Calculated properties

With DFT-r2SCAN, we obtain for tetragonal GaNaI4 in No. 82 a ΔEf of -1.0 eV atom⁻¹.
Calculations on tetragonal AuLa2Ba in No. 99 with DFT-PBEsol yield a ΔEf of -0.3 eV atom⁻¹.
Calculations on rhombohedral InYH6 in No. 166 with DFT-PBEsol yield a ΔEf of 0.0 eV atom⁻¹.
Calculations on monoclinic BiVO4 with DFT (LDA) (remark: doubtful: it includes the strain energy of another functional's geometry) yield a ΔEf of -2.3 eV atom⁻¹.
With r2SCAN+rVV10, we obtain for orthorhombic Zn2AgNiSr in No. 63 a ΔEf of -0.1 eV atom⁻¹.
Calculations on rhombohedral In3B2NAs4 in No. 160 with r2SCAN+SOC (remark: doubtful: it includes the strain energy of another functional's geometry) yield a ΔEf of 0.1 eV atom⁻¹.
With PET-OMat-S (machine-learned potential), we obtain for rhombohedral Al3In2P2Sb3 in No. 160 a ΔEf of -0.2 eV atom⁻¹.
With DFT-r2SCAN, we obtain for antiperovskite SnSr3O a ΔEf of -1.7 eV atom⁻¹.
With DFT (LDA), we obtain for orthorhombic Ga2BaS2Se2 in No. 66 (remark: doubtful: it includes the strain energy of another functional's geometry) a ΔEf of -1.2 eV atom⁻¹.
Calculations on rhombohedral Ga5PBi2Sb2 in No. 160 with r2SCAN+rVV10+SOC (remark: doubtful: it includes the strain energy of another functional's geometry) yield a ΔEf of -0.1 eV atom⁻¹.
With PET-MAD-S 1.6 (machine-learned potential), we obtain for trigonal HgCd2Mg3Se6 in No. 156 a ΔEf of -1.0 eV atom⁻¹.
Calculations on orthorhombic silicon carbide in No. 58 with DFT-r2SCAN yield a ΔEf of 0.1 eV atom⁻¹. Experiment gives SiC (cubic, beta, F-43m) a formation enthalpy of -0.338 eV/atom (298.15 K).
With DFT-r2SCAN, we obtain for orthorhombic AgIrPt2 in No. 47 a ΔEf of 0.1 eV atom⁻¹.
With DFT-HSE06, we obtain for ZnTiIrGa in F-43m a ΔEf of -0.6 eV atom⁻¹.
Calculations on monoclinic C3FN in No. 11 with r2SCAN+D3(BJ) yield a ΔEf of 0.4 eV atom⁻¹.
Calculations on tetragonal dimanganese boride in No. 140 with RPA@r2SCAN yield a ΔEf of -0.4 eV atom⁻¹. Measurements on it find a formation enthalpy of -91.6 kJ/mol (tetragonal, 298 K).